Calculated properties

compound, case, theory, remark, log10 of the forward rate coefficient in s⁻¹ at 200 °C, log10 of the forward rate coefficient in s⁻¹ at 300 °C, log10 of the forward rate coefficient in s⁻¹ at 400 °C, log10 of the reverse reaction rate per site in s⁻¹ at unit coverages and 300 °C
reaction Ru(acac)2(CO)* → Ru(acac)(CO)* + acac* on Ru(10-11), acac: acetylacetonate, harmonic transition-state theory on RPBE//rev-vdW-DF2, "the barrier may be too low, as DFT didn't follow the whole path", 10.7, 11.2, 11.5, 4.6
MoN* dissociation to Mo* and N* on the Mo(110) surface, -, harmonic transition-state theory on rev-vdW-DF2, this method missed its lab check on barriers, 7.6, 8.5, 9.2, 8.6